Simulation summary

When bare buckled-dimer Ge(100), p(2×2) cell, following HCl adsorption to 0.8 × 10¹⁴ molecules cm⁻² (1.28 nm^2 surface supercell) is calculated with HSE06//r2SCAN+rVV10 (remark: r2SCAN+rVV10 missed its lab check on level shifts), the surface-modification-induced change in vacuum level relative to the electrostatic potential at the slab center is 0.31 eV. When layered hexagonal (held flat) Ga0.75Sc0.25N with compensating vacancies on 4.17% of the cation sites and compensating vacancies on 4.17% of the N sites (stress-free, one quasi-random Ga34Sc12N46 cell) is calculated with DFT-LDA (remark: not checked against measurements), the ΔE vs. wurtzite (B4) is 259.4 meV per formula unit. When an O vacancy with added N near the interface of amorphous Al2O3 on amorphous InGaZnO4 (0.4 Å into the amorphous Al2O3 from interface 2) is calculated with HSE06 hybrid DFT (remark: one site in one model), the net spin magnetic moment in charge state +2 is 1 μ_B, the length of the shortest bond formed by the N atom, with O, charge state +2 is 1.325 angstrom, the IAO charge of the N atom, charge state +2 is -0.36 e and the Hirshfeld spin moment of the N atom carrying the most spin, charge state +2 is 0.54 μ_B. We ran scalar-relativistic PBE0 on a single gas-phase pair of neutral Ru and Ba atoms (CM-frame energies, classical scattering off the repulsive wall of the lowest electronic state found) (remark: not checked against measurements) and found that its cross section for momentum transfer at an energy of 100 eV is 5.15 Å², its cross section for momentum transfer at an energy of 300 eV is 3.47 Å², its cross section for momentum transfer at an energy of 1000 eV is 1.99 Å² and its cross section for momentum transfer at an energy of 3000 eV is 1.08 Å². We ran r2SCAN meta-GGA on V_O in TiN(001)/m-ZrO2(010)/TiN(001) with 5.5 additional O/nm² (interface 2, m-ZrO2 side, 6.7 Å from the electrode's surface plane, site bonded to 3 Zr, 9.2×10¹³ /cm²) (remark: one site in one model; a lone defect's would differ; not checked against measurements) and found that its formation energy with the electron reservoir at the electrode Fermi level and O2 molecules as the atomic reservoir is 5.68 eV, its scavenging energy of this site's O into the electrode onto an inner N site, the displaced N moving towards or into the interface (negative if favorable) is 4.81 eV, its E_scav(O), this site → pre-existing V_N in the electrode (negative = exothermic) is 0.82 eV and its relocation energy of oxygen from this site to the nearest interface (negative if favorable) is 3.81 eV. We ran r2SCAN+rVV10 on rescaled rev-vdW-DF2 geometries on Cl substituting for one Si atom in the top layer of the Co/Si-terminated CoSi2(110) surface (optimized geometry has Cl off its nominal site) (remark: the same calculation in rev-vdW-DF2 missed its lab check on pure metals; metastable, as the impurity lies lower away from the site) and found that its substitution energy of Cl for Si (Cl referenced to gas-phase HCl minus ½ H2, Si to solid Si) is 0.36 eV and its solute segregation energy (zero at the corresponding site 3.8 Å deep, negative where this site is more stable) is -3.17 eV. We ran r2SCAN+rVV10 on the reaction SiH2Cl2(g) → SiH2Cl* + Cl* (dissociative adsorption) at the two atoms of one dimer (bare Si and bare Si) on (001)-(2×1) surface of Si0.5Ge0.5 strained to silicon (−2.0%), hydrogen-terminated away from the reaction site (periodic surface cell, 2.36 nm²) (remark: this method missed its lab check on barriers; one random arrangement of the alloy) and found that its forward reaction barrier from the adsorbed state is 0.07 eV, its ΔE‡ measured from the infinitely separated reactants is -0.32 eV, its reverse reaction barrier is 2.06 eV and its overall activation energy, largest rise from any state to a later one is 0.07 eV. When the gas-phase dissociation InCl2(OH2)⁻ → InCl(OH2)⁻ (as loosely held pieces) + Cl is calculated with ωB97M-V//ωB97X-D3(BJ) (remark: not checked against measurements), the reaction energy for dissociation at 0 K is 4.82 eV. We ran ωB97X-D3(BJ) on gaseous MnCl(CO)4⁻ (doublet, anion of: tetracarbonylchloromanganese) and found that its θ_max(C–Mn–Cl) is 131 deg. When I adatom on a freestanding h-BN monolayer is calculated with r2SCAN+rVV10 (remark: not checked against measurements), the binding energy of the free neutral atom to the sheet (positive if bound) is 0.39 eV. We ran ωB97M-V/C-PCM//B3LYP-D4 on H3O⁺-mediated Si–O bond hydrolysis in Si(OSiH3)2F–OSiH3 (SiO2 cluster model) in aqueous solution (3 additional explicit water molecules, 1 M etchant, associative mechanism) (remark: this method missed its lab check; probably too high, as the hydronium must stay beside the bond) and found that its Gibbs free energy of the reactant complex relative to the separated reactants at 25 °C is 48.1 kJ mol⁻¹, its Gibbs energy of activation Δ‡G for TS1 measured from the isolated reactants (formation of the Si-O bond, 25 °C) is 85.2 kJ mol⁻¹, its G(adduct intermediate) − G(separated reactants) at 25 °C is 86.1 kJ mol⁻¹, its free energy of the second transition state (Si–O bond breaking and 2 hydrogen transfers) with respect to the isolated reactants at 25 °C is 108.8 kJ mol⁻¹ and its relative Gibbs energy of the post-reaction complex (25 °C, separated reactants as zero) is 64.1 kJ mol⁻¹. We ran ωB97M-V//r2SCAN+rVV10 on the reaction O-H* + Mo(NtBu)2(NMe2)2 → O-Mo(NtBu)2(NMe2)* + HNMe2 (Mo(NtBu)2(NMe2)2 = bis(tert-butylimido)bis(dimethylamido)molybdenum) on amorphous WO3 with 4.1 OH/nm² (model of the native oxide on W) (simulation cell cross-section 1.46 nm²) (remark: not checked against measurements; a structure isn't fully relaxed; one patch of a glass that a learned potential made; other bonds change too; the product isn't quite the equation's) and found that its final-state energy with products adsorbed, relative to reactants at infinite separation is -3.37 eV. When an In atom (bonded to 5 O at 2.06 to 2.41 Å) in amorphous In-Ga oxide (In:Ga = 1:5) (defect-free, quenched sample 1) is calculated with r2SCAN with semicore states (remark: such values missed their lab check, which had only other elements; a learned potential made the glass; the sign means little, as η is near 1), the C_Q(¹¹⁵In) is -139 MHz. When an O atom (bonded to 2 In and 2 Ga; 2.74 Å from the defect) at interstitial H (charge -1; as a hydroxyl; nearest metals Ga at 2.5 Å, In at 2.6 Å, Ga at 2.6 Å, In at 2.8 Å and Ga at 2.9 Å) in amorphous In-Ga-O with In:Ga = 1:2 is calculated with r2SCAN meta-GGA (remark: such values missed their lab check; a learned potential made the glass; metals trap two of the electrons, and in HSE06 such forms are almost never as stable as charge +1; includes a lasting rearrangement of the glass), the ¹⁷O C_Q is 3.36 MHz and the EFG asymmetry parameter η is 0.43. When a pair made of hydrogen in an interstitial position and hydrogen in an interstitial position (H_i–H_i) in ordered Hf0.5Zr0.5O2 (No. 7) (-2 charge state, polar o-phase, Hf and Zr ordered on alternate (001) planes) is calculated with r2SCAN meta-GGA (remark: such values missed their lab check, which had only other elements; the frozen core may make Hf's shifts 10 to 20% too large), the initial-state Hf 4f BE shift vs. pristine bulk (one atom, 2.5 Å from defect center) is -0.47 eV and the initial-state Hf 4f BE shift vs. pristine bulk (one atom, 2.8 Å from defect center) is -0.08 eV. We ran HSE06 hybrid DFT on interstitial O in amorphous In-Zn-O with an In/Zn atomic ratio of 1/1 (site geometry at q = 0: peroxide, O(1)–Zn 2.12 Å, O(1)–In 2.19 Å, O(2)–In 2.25, 2.34, 2.55 Å) (remark: a learned potential made the glass; not checked against measurements, and a related check on crystals missed; a single hole may be bound too weakly; one site in one model; includes a lasting rearrangement of the glass) and found that its correlation energy U including structural relaxation is -1.05 eV. When interstitial N in Al3Lu (Pm-3m) is calculated with PBEsol + defect scattering theory (remark: not checked against measurements), the dilute-limit defect resistivity per at.% is 14.8 μΩ cm per at.%. We ran HSE06 on r2SCAN+rVV10 geometries on a 180° ferroelectric domain wall lying in the (21-30) plane of wurtzite ZnS (stepped IDB* (a kink each 2½ cells), propagating through movement of those kinks, under -4% c-plane biaxial strain) (remark: not checked against measurements; small changes of the gap are unreliable) and found that its calculated E_g (of a single domain, on the supercell's k-mesh) is 3.28 eV, its calculated E_g (with the walls, on the supercell's k-mesh) is 3.36 eV, its valence-band offset relative to a single domain is 0.00 eV and its change in conduction band minimum from the single-domain value is 0.07 eV. When electron-attachment-induced dissociation of gaseous CoF into F⁻ and a neutral cobalt atom is calculated with ωB97M-V//ωB97X-D3(BJ) (remark: not checked against measurements; a ground state's spin is unsure; spin-contaminated), the thermochemical threshold at 0 K is 1.53 eV. We ran r2SCAN meta-GGA on S substituting for Ni at the metastable form of the coincidence interface of Si-terminated NiSi2(111) with N-terminated TiN(111) (substituting on the most open Ni site, one solute atom per 0.88 nm², matched at 7:12 surface cells, rotated by 10.9°, TiN strained by -2.8% and -2.8%) (remark: not checked against measurements; an idealized interface, with no sites tried inside the TiN; the clean interface may be only metastable) and found that its E_seg relative to a substitutional site in bulk NiSi2 (negative if bound) is -3.21 eV. When F(O) substitutional point defect at the 180° domain wall with (010) wall plane in FE orthorhombic Pca2_1 HfO2 (unflipped tetragonal distortion, zero polar-layer shift across the wall, q = +1, defect at x = 0.25, y = 0.75, z = 0.25 of the nonpolar parent cell, 3-fold O site, areal density 1/(53 Å²) on the wall, wall migration with oxygen remaining in the same tetrahedral hole) is calculated with LDA on r2SCAN+rVV10 geometries (remark: not checked against measurements; uncorrected for its images' field, which can attract the wall), the energy barrier for the domain wall to step through the defect in the easier direction is 0.244 eV, the harder-direction activation barrier for a domain-wall step across the defect is 0.245 eV, the overall DW propagation barrier across the defect site (easier direction) is 0.256 eV and the maximum cumulative energy rise as the domain wall passes the defect, harder direction is 0.261 eV. When a free-standing 1.17 nm thick (11-20) film of TaN (No. 187) (8 ML thick) is calculated with RPBE on rescaled r2SCAN geometries (remark: not checked against measurements), the energy per atom relative to the bulk crystal at 0 K is 0.330 eV per atom and the excess energy normalized by the nominal surface area at 0 K is 2.83 J/m². When the gas-phase dissociative electron attachment e⁻ + BiPh3 → BiPh2⁻ + Ph is calculated with r2SCAN-D4//ωB97X-D3(BJ) (remark: not checked against measurements), the thermochemical threshold at 0 K is 0.94 eV. We ran a mean-field microkinetic model on optB88-vdW//rev-vdW-DF2 (worse than guessing on published processes) on Rh growth on Rh(111) by thermal ALD, half-cycle A: Rh(CH2CHCH2)(CO)2, half-cycle B: N2H4 (doses: 10 Pa for 2 s then 100 Pa for 10 s, with 5 s purges) (remark: this model missed its lab check; the model has no sink for the precursor's carbon, so any that stays limits growth; no growth of Rh, with solid C favoured; that may be false, as this functional puts deposition too far uphill) and found that its net Rh deposition per ALD cycle at 100 °C is 0.00 atoms/nm². We ran ωB97X-D3(BJ) on gaseous Mo(EtCp)(CO)2⁺ (singlet, rearranged, cation of: dicarbonyl(ethylcyclopentadienyl)molybdenum) (remark: a ground state's spin is unsure) and found that its Hirshfeld charge of the molybdenum atom is 0.50 e. We ran optB88-vdW//r2SCAN+rVV10 on the reaction O-H* + Mo(NtBu)2(NMe2)2 → O-Mo(NtBu)2(NMe2)* + HNMe2 (Mo(NtBu)2(NMe2)2 = bis(tert-butylimido)bis(dimethylamido)molybdenum) at a full inhibitor layer of butylphosphonic acid (bound by BuPO3H2 + OH* → PC4H10O3* + H2O; 3.4 per nm²), less one molecule per cell, on amorphous SiO2 with 4.1 OH per nm² (1.45 nm² cell) (remark: not checked against measurements; a lower path may exist; one patch of a glass that a learned potential made; the slab has a lower form) and found that its transition-state level, with the zero of energy at the separated reactants is -0.69 eV and its transition-state energy relative to the adsorbed state is 0.89 eV. We ran scalar-relativistic CCSD(T) on a single gas-phase pair of neutral Ca and Pd atoms (lowest-energy state found, with respect to the isolated atoms) (remark: not checked against measurements) and found that its interaction energy ΔE_int at 1.3 Å is 28.38 eV, its interaction energy ΔE_int at 1.4 Å is 17.14 eV, its interaction energy ΔE_int at 1.5 Å is 9.919 eV, its interaction energy ΔE_int at 1.6 Å is 5.333 eV, its interaction energy ΔE_int at 1.8 Å is 0.632 eV and its interaction energy ΔE_int at 2 Å is -1.184 eV. When a bromine-for-oxygen substitution (BrO) in monoclinic HfO2 (O sublattice position coordinated by 3 Hf atoms, mean separation 2.08 Å, total spin magnetization 1 μB (charge state +4), 0 μB (charge state +3)) is calculated with HISS (remark: it has rearranged away from the named sites; one charge is never the lowest (negative U); such values missed their lab check), the 0 K emission peak width (FWHM) for capture of a CBM electron by the +4 charge state is 0.52 eV. When interstitial O in amorphous In-Ga-Zn oxide (In:Ga:Zn = 2:1:1) (at a site where it rests at charge 0 as a peroxide ion, with O bonded to Ga at 1.87 Å, In at 2.22 Å, and O bonded to Zn at 2.12 Å, In at 2.13 Å, In at 2.50 Å, Fermi level at the conduction band minimum, against ½O2) is calculated with HSE06 hybrid DFT (remark: a learned potential made the glass; not checked against measurements, and a related check on crystals missed; one site in one model), the charged-state formation energy (q = 0) is 1.30 eV. When Hf0.5Zr0.5O2 (polar orthorhombic Pca2₁) doped with Sb on 18.8% of the cation sublattice and charge-balanced by vacancies on 4.69% of O sites (zero stress, single Hf13Zr13Sb6O61 SQS, homogeneous polarization switching via Pbcm, O ions crossing the cation planes) is calculated with r2SCAN+rVV10, the average relative displacement of anions and cations on polarization reversal is 0.768 angstrom and the effective charge of an anion over its travel is -2.17 e. We ran GGA-PBEsol on ZrO2 (polar orthorhombic Pca2₁) doped with Sr on 3.12% of the cation sublattice and charge-balanced by vacancies on 1.56% of O sites (biaxially strained (-1%) (111) film, one Zr31SrO63 special quasi-random supercell, monodomain state, direction 1 the long axis and direction 3 the polar axis, with P measured from fluorite) (remark: not checked against measurements) and found that its elastic stiffness constant C11 is 369 GPa, its elastic stiffness constant C22 is 356 GPa, its elastic stiffness constant C33 is 348 GPa, its elastic stiffness constant C23 is 121 GPa, its elastic stiffness constant C13 is 120 GPa and its elastic stiffness constant C12 is 151 GPa. When the aqueous conversion of [Cu(SO4)(H2O)5] (octahedral, doublet, ligand bound by 1 sulfuryl O) to [Cu(SO4)(H2O)4] (square pyramidal, doublet, ligand bound by 1 sulfuryl O) (balanced by liquid water; ligand, in any protonation state: sulfate) is calculated with LC-ωPBE-D3(BJ)/SMD//B3LYP-D4 with no outer waters (remark: not checked against measurements), the ΔG° at 25 °C is -9.0 kJ mol⁻¹.